Relaxed structures from a DFT study of the gas-phase protolysis Ta(OH)3Br2 + H2O → Ta(OH)4Br + HBr

They can include metastable forms and fragments. Learned potentials proposed many of the starting structures.

A free molecule (1 Br, 4 H, 4 O and 1 Ta atoms, singlet), relaxed in ωB97X-D3(BJ):
10
pbc="F F F"
Ta -0.014 -0.008 -0.009
Br 1.899 1.129 1.24
O -0.838 1.694 0.189
H -0.606 2.528 0.604
O 1.166 -1.499 0.026
H 2.058 -1.665 0.342
O -1.432 -0.934 0.844
H -1.375 -1.88 1.025
O -0.184 -0.025 -1.897
H -0.676 0.66 -2.363

The reactants' complex (2 Br, 5 H, 4 O and 1 Ta atoms, singlet), relaxed in ωB97X-D3(BJ):
12
pbc="F F F"
Ta 0.085 -0.111 0.426
Br 1.904 1.668 0.022
Br -1.616 1.813 0.103
O 1.412 -1.419 0.293
H 2.34 -1.516 0.066
O -0.016 0.054 2.285
H -0.503 0.678 2.832
O -1.354 -1.283 0.022
H -2.29 -1.062 0.057
O 0.132 0.061 -1.872
H 0.669 0.854 -2.048
H -0.763 0.262 -2.187

The reactants' complex (2 Br, 5 H, 4 O and 1 Ta atoms, singlet), relaxed in ωB97X-D3(BJ):
12
pbc="F F F"
Ta 0.095 -0.112 0.422
Br 1.922 1.642 -0.059
Br -1.597 1.827 0.138
O 1.405 -1.434 0.25
H 2.328 -1.526 0.001
O 0.064 0.073 2.28
H -0.399 0.703 2.842
O -1.367 -1.275 0.086
H -2.303 -1.056 0.143
O 0.061 0.047 -1.878
H -0.835 0.296 -2.153
H 0.627 0.815 -2.072

An intermediate (2 Br, 5 H, 4 O and 1 Ta atoms, singlet), relaxed in ωB97X-D3(BJ):
12
pbc="F F F"
Ta 0.145 0.588 -0.466
Br 2.346 0.412 -1.639
Br -1.533 -1.677 1.903
O -0.168 1.211 1.255
H -0.579 0.597 1.906
O -0.27 2.122 -1.419
H -0.123 2.8 -2.08
O -1.192 -0.553 -1.027
H -1.592 -1.132 -0.32
O 1.054 -1.086 0.594
H 0.32 -1.538 1.16
H 1.592 -1.743 0.132
